crystal & space group & system & theory & remark & energy of substitution [eV] \\
\hline
V$_{3}$RuRh$_{4}$ & Amm2, No. 38 & substitutional titanium impurity at the vanadium site (site 1 of 3), 1 out of 12 & hybrid DFT (HSE06) & doubtful: the cells may be in different spin or electronic states, so their differences needn't come from the stated change & -3.2 \\
Ru2Co3NiAl6 & Pmmm & Ga substituting for Al (next to 6 Al, 4 Co, 2 Ni and 2 Ru), 1 in 12 & DFT (r2SCAN) & doubtful & 0.5 \\